Calculated properties

Mo2N (I41/amd), Mn migration by the interstitial mechanism by r2SCAN => Bader charge of Mn in the lowest-energy configuration -0.20 e, local magnetic moment on Mn in the most stable configuration 0.0 Bohr magnetons, ground-state relaxation volume 15.0 Å³, shortest Mn–N interatomic distance in the most stable configuration 2.03 angstrom, shortest Mn–Mo interatomic distance in the most stable configuration 2.13 angstrom